Simulation summary

Task: estimate the DFT-PBEsol result for Nb1 O8 Ru1 Ta2 (Cmmm, orthorhombic) (on the lattice of RuIr2NbO8).
Answer: mean NN distance 1.950 Å and mean Ta-site bond distance (CN = 6) 1.984 Å

Task: estimate the DFT (r2SCAN) result for a 2D form of Ga1 In1 Se2 (+0.75% biaxial strain in its plane).
Answer: mean NN distance 2.570 Å, out-of-plane distance between the outermost atoms 5.043 Å, smallest first-neighbour distance of gallium 2.518 Å and maximum distance from Ga to its first-shell neighbors 2.622 Å